CeSeSI₂ [C2/m] | r²SCAN+rVV10 | shortest Se–S bond length: 2.19 Å | shortest Ce–S bond length: 2.78 Å | shortest Ce–I bond length: 3.11 Å
PtBi₁₂Cl₁₂ [P1] | r²SCAN+rVV10 | shortest Bi–Pt bond length: 2.73 Å | shortest Bi–Cl bond length: 2.74 Å | Bi–Bi nearest-neighbor distance: 2.91 Å
Sr₄As₃ [I4̄3d] | r²SCAN+rVV10 | shortest Sr–As bond length: 3.13 Å
CuBiNa₂F₈ [P1̄] | r²SCAN | shortest Cu–F bond length: 1.75 Å | shortest Bi–F bond length: 2.23 Å | shortest Na–F bond length: 2.28 Å
Ba2Cu12Zn5 [R-3m] | r²SCAN | Zn–Zn nearest-neighbor distance: 2.49 Å | shortest Cu–Zn bond length: 2.50 Å | shortest Ba–Cu bond length: 3.21 Å
V₅B₂S [I4/mcm] | r²SCAN | B–B nearest-neighbor distance: 1.86 Å | shortest V–B bond length: 2.21 Å | shortest V–S bond length: 2.40 Å
Cr₄AlLiTe₈ [F4̄3m] | r²SCAN+rVV10 | shortest Al–Te bond length: 2.65 Å | shortest Li–Te bond length: 2.68 Å | shortest Cr–Te bond length: 2.69 Å
AlTiZrHf [I4̄m2] | r²SCAN | shortest Hf–Ti bond length: 2.94 Å | shortest Zr–Al bond length: 2.94 Å
NpRh₂K₂Se₆ [C2/m] | r²SCAN+rVV10 | shortest Rh–Se bond length: 2.51 Å | shortest Np–Se bond length: 2.80 Å | shortest K–Se bond length: 3.22 Å
LaIBr₂ [Cmcm] | r²SCAN+rVV10 | shortest La–Br bond length: 3.07 Å | shortest La–I bond length: 3.24 Å
IrRh [I4₁/amd] | r²SCAN | shortest Rh–Ir bond length: 2.70 Å
AcCeBa₂Se₄ [P2/m] | r²SCAN+rVV10 | shortest Ce–Se bond length: 3.07 Å | shortest Ac–Se bond length: 3.13 Å | shortest Ba–Se bond length: 3.24 Å
In₂Ca₈SiN₄ [Ibam] | r²SCAN | shortest Si–N bond length: 1.75 Å | shortest Ca–N bond length: 2.32 Å | In–In nearest-neighbor distance: 3.10 Å
La₅Si₃O [P6₃/mcm] | r²SCAN | shortest La–O bond length: 2.65 Å | shortest La–Si bond length: 3.10 Å
Ag₂Cs₂Se₃ [C2/c] | r²SCAN+rVV10 | Se–Se nearest-neighbor distance: 2.48 Å | shortest Ag–Se bond length: 2.49 Å | shortest Cs–Se bond length: 3.61 Å
In₂AuMg₃La₃ [P6̄2m] | r²SCAN | shortest Mg–Au bond length: 2.97 Å | shortest Mg–In bond length: 3.08 Å | shortest La–Au bond length: 3.17 Å
InY₃Li₄S₈ [R3̄m] | r²SCAN | shortest In–S bond length: 2.67 Å | shortest Li–S bond length: 2.70 Å | shortest Y–S bond length: 2.71 Å
CrBeY₃S₇ [P6₃] | r²SCAN | shortest Be–S bond length: 2.11 Å | shortest Cr–S bond length: 2.39 Å | shortest Y–S bond length: 2.67 Å
Sn₂Cu [Fm3̄m] | r²SCAN | shortest Cu–Sn bond length: 2.78 Å
ZrCr₂Na₃Se₆ [C2/m] | r²SCAN | shortest Cr–Se bond length: 2.60 Å | shortest Zr–Se bond length: 2.68 Å | shortest Na–Se bond length: 2.92 Å
Ti3FeAs2 [P-4m2] | r²SCAN | shortest Ti–Fe bond length: 2.57 Å | shortest Ti–As bond length: 2.59 Å
C₁₃H₁₄ClN₃O₃ [P1̄] | r²SCAN+rVV10 | shortest H–N bond length: 1.02 Å | shortest H–O bond length: 1.03 Å | shortest C–H bond length: 1.08 Å | shortest C–O bond length: 1.23 Å | shortest C–N bond length: 1.31 Å | C–C nearest-neighbor distance: 1.38 Å
indium monosulfide [R3m] | r²SCAN+rVV10 | shortest In–S bond length: 2.52 Å
FeCu₃Se₄ [Pmn2₁] | r²SCAN | shortest Fe–Se bond length: 2.36 Å | shortest Cu–Se bond length: 2.37 Å